Calculated properties

Compound, Case, Functional, Remark, Number of unpaired electrons in the +3 charge state, Number of unpaired electrons in the +1 charge state, Number of unpaired electrons in the 0 charge state, Number of unpaired electrons in the -1 charge state
α-PbO2-type magnesium difluoride, F-site S, r²SCAN with HSE06 band edges, further charges may be stable, 0.00, 0.00, 1, 0.00